Compound & Space group & System & Theory & Remark & Calculated band gap [eV] \\
\hline
Sc5PtIn4 & P4/mmm & (110) surface, 9.2 Å film & HSE12s & - & 0.0 \\
Ca$_{2}$Mn$_{3}$ReO$_{16}$ & Cm & - & DFT-PBEsol & - & 1.8 \\
Cs$_{2}$CuAuCl$_{2}$Br$_{4}$ & I4/mmm & (100)-oriented surface, 11.2 Å thick & HSEsol & - & 1.5 \\
InSbSe & Cm & - & HSE06+D3 & - & 1.5 \\
Y6In2N & Fm-3m & - & hybrid DFT (HSE06) & - & 0.0 \\
ZrAuGa & P6$_{3}$mc & (11$\bar{2}$0)-oriented surface, 4.4 Å thick & DFT (r2SCAN) & - & 0.0 \\
Hf$_{5}$TiN$_{5}$ & C2/m & - & DFT (r2SCAN) & - & 0.0 \\
AgScCdAl & Pmmm & - & DFT (r2SCAN) & - & 0.0 \\
NpBr3 & P63/m & - & HISS & - & 4.1 \\
Ir4CoAl5 & P4/mmm & (110) surface, 8.4 Å film & BEEF-vdW & - & 0.0 \\
Ta$_{2}$Mo & I4/mmm & (110)-oriented surface, 6.8 Å thick & DFT (LDA) & - & 0.0 \\
LaZrNi$_{2}$Ge$_{2}$ & P$\bar{3}$m1 & (11$\bar{2}$0)-oriented surface, 8.3 Å thick & hybrid DFT (HSE06) & - & 0.0 \\
InSbSnS & R3m & (11-20) surface, 4.8 Å film & hybrid DFT (HSE06) & - & 1.6 \\
TaV5C4 & C2/m & (100) surface, 18.4 Å film & OFR2 & - & 0.0 \\
K2PbSn2Se4 & C2/m & - & r²SCAN+rVV10 & - & 0.9 \\
BaPd$_{2}$SnSb & P4/nmm & (100)-oriented surface, 7.0 Å thick & DFT (r2SCAN) & - & 0.0 \\
MgScRhPt & F$\bar{4}$3m & (110)-oriented surface, 6.7 Å thick & DFT (r2SCAN) & - & 0.0 \\
Sc$_{3}$Zr & P4/mmm & (110)-oriented surface, 9.0 Å thick & HSEsol & - & 0.0 \\
La$_{2}$ZnVO$_{6}$ & R$\bar{3}$ & (11$\bar{2}$0)-oriented surface, 11.1 Å thick & HSE12 & - & 3.2 \\
SnGe$_{3}$STe$_{2}$Se & P1 & - & DFT-PBEsol & doubtful: the gap is so narrow that the bands may be crossed or inverted & 0.1 \\
half-Heusler TiNiSb & - & (110)-oriented surface, 8.3 Å thick & hybrid DFT (HSE06) & - & 0.0 \\
RaAgPoF & P4/nmm & (101) surface, 8.4 Å film & hybrid DFT (HSE06) & - & 1.0 \\
AuCu$_{2}$Zn & I4/mmm & - & r²SCAN+SOC & - & 0.0 \\
Mo6PtGa & Pm-3 & - & DFT-PBEsol & - & 0.0 \\
Y$_{2}$ZnIn & - & (110) surface slab, ~8 Å thick, outermost In replaced by Al & DFT-PBEsol & - & 0.0 \\
Na$_{2}$Li$_{2}$CaBi$_{2}$ & R$\bar{3}$m & (11$\bar{2}$0)-oriented surface, 7.4 Å thick & hybrid DFT (HSE06) & - & 0.9 \\
RbAlPH & P63mc & (11-20) surface, 9.9 Å film & HSE03 & - & 2.2 \\
NiIn6Bi2 & P-62m & (10-10) surface, 20.6 Å film & N12 & - & 0.0 \\
Hf$_{3}$VN & Cmcm & - & DFT (r2SCAN) & - & 0.0 \\
NaCl-type ThN & - & - & hybrid DFT (HSE06) & - & 0.0 \\
SrSb2 & P21/m & (110) surface, 12.7 Å film & hybrid DFT (HSE06) & - & 0.0 \\
Sr2InSn & P21/m & - & DFT (r2SCAN) & - & 0.0 \\